First-principles data

We ran r2SCAN meta-GGA on Ba$_2$Ca$_2$Ag$_4$TeS$_3$F$_4$ in #107 and found that its electron band mass is 0.37 mₑ.
When the (100) facet of Ta$_3$Mo$_5$ in #139 (thickness t = 4.5 Å) is calculated with DFT (PBEsol), the surface energy σ is 3.0 J/m^2.